{"compound": "ordered K₀.₅Rb₀.₅AgO₂", "space_group": "Amm2", "system": "at 2.5 GPa", "method": "PBEsol", "ε_s": 6.7}
{"compound": "CaCuGeSi₂", "space_group": "I4mm", "method": "r2SCAN", "phonon-limited in-plane resistivity ρ_ab at 300 K [μΩ·cm]": 15.09, "phonon-limited electrical resistivity ρ_c at 300 K [μΩ·cm]": 64.93, "λ": 0.518, "average distance an electron travels between collisions at 300 K [nm]": 9.818}
{"compound": "AuAg₄", "space_group": "Immm", "method": "SCAN+rVV10", "computed bandgap energy [eV]": 0.00}
{"compound": "Rb₂NaNbO₄", "space_group": "I4̄2m", "method": "PBEsol", "remark": "without LO-TO splitting", "ω_max(Γ) [cm-1]": 796}
{"compound": "Ag2CuAl", "space_group": "Imm2", "method": "r2SCAN", "formation energy from the elements [eV/atom]": -0.03}
{"compound": "KHf2N3", "space_group": "P-3m1", "method": "rSCAN", "computed minimum vertical band gap [eV]": 2.855}
{"compound": "ordered Hf₀.₅Zr₀.₅TiNbN₃", "space_group": "Amm2", "method": "LAK", "average DOS within approximately ±0.4 eV of the Fermi level [states/eV per atom]": 0.396}
{"compound": "Rb2Cd2F4BrCl", "space_group": "I4mm", "system": "at 1 GPa", "method": "PBE0", "computed bandgap energy [eV]": 5.43}